First-principles data

According to rev-vdW-DF2, MoCpN(CO) adsorbed on Mo(110) has a C-O bond length of the adsorbed species of 1.35 Å and a Mo-N bond length of the adsorbed species of 2.09 Å.